Computed values

PBE+D3(BJ) gives a sheet of BiAsSe2Te (R3m) (2 layers) an electron band mass of 0.09 m₀.